Computed values

[r2SCAN on HSE06 geometries] α-GaN, Si_Ga–Mn_Ga pair, charge +1, spin 2, about Cs symmetry, nucleus: Ga with 4 N at 1.94 to 1.95 Å, 3.2 Å from the atom with the most spin, mean of 2 alike (remark: the sign means little, as η is near 1): quadrupole coupling eQVzz/h of ⁶⁹Ga = 4.05 MHz
[r2SCAN on HSE06 geometries] beta-Ga2O3 in C2/m, Be on Ga's site next to In on Ga's site, charge +1, spin 1, on the Ga site with 4 O at a mean 1.84 Å and the Ga site with 6 O at a mean 2.00 Å, about C1 symmetry, nucleus: Ga with 6 O at 1.91 to 2.11 Å, 4.19 Å from the atom with the most spin (remark: the sign means little, as η is near 1): quadrupole coupling eQVzz/h of ⁶⁹Ga = 13.8 MHz